Calculated properties

Task: estimate the PET-MAD-S 1.6 (machine-learned potential) result for hexagonal Ta5VN6 (P-6) (uniaxial [1-100] strain of -0.5%).
Answer: volume 11.1 Å³/atom